{"formula": "amorphous SiO₂ film surface with an areal OH density of 4.1/nm²", "case": "reaction O-H* + Hf(OiPr)4 → O-Hf(OiPr)3* + iPrOH (Hf(OiPr)4 = tetraisopropoxohafnium), A = 1.45 nm², P = 10 Pa", "xc": "transition-state theory on HSE06-D3(BJ)//r²SCAN+rVV10", "remark": "not checked against measurements; one patch of a glass that a learned potential made; the slab has a lower form", "E_a,des of the gaseous product at 250 °C (Arrhenius) [eV]": 0.74, "common logarithm of k_des in s⁻¹ for the volatile product at 250 °C": 10.5}